DFT results

Formula & Case & Theory & Remark & A$_{iso}$(¹¹⁵In) [MHz] & Principal hyperfine parameter A$_{ii}$ of ¹¹⁵In (smallest in magnitude) [MHz] & Principal ¹¹⁵In hyperfine coupling constant of intermediate magnitude [MHz] & ¹¹⁵In hyperfine coupling tensor principal component (largest in magnitude) [MHz] \\
\hline
amorphous InGaZnO4 of low density (4.75 g/cm³) & In atom (neighbours O at 2.05, 2.06, 2.12, 2.19 and 2.32 Å; nearest metal Ga at 3.19 Å; 4.32 Å from the defect) at an O vacancy (charge +1; the missing O was bonded to 1 In and 2 Ga; nearest metals In at 1.8 Å, Ga at 1.8 Å, Ga at 2.8 Å, Ga at 3.2 Å and Zn at 3.6 Å) & LAK on r²SCAN geometries & not checked against measurements; a learned potential made the glass; the isotropic part lacks core polarization; this form is never the stable one in HSE06 & 94.0 & 91.0 & 91.0 & 100 \\